Computed values

| Crystal | Space group | Functional | Result |
|---|---|---|---|
| CuS2C2O6H6 | P-1 | rev-vdW-DF2 | magnetic moment per atom 0.06 μB/atom |
| SnHfSe2Te2 | P3m1 | rev-vdW-DF2 | mean atomic volume 28.3 Å³ per atom |